Computed values

## anti-NiAs-type NNb, neutral N self-interstitial, 36-atom supercell
PBE results
max. displacement of host atoms: 0.653 Å

## CdHg3Se8Zn4 (R3m)
PBE results
incompressibility: 48 GPa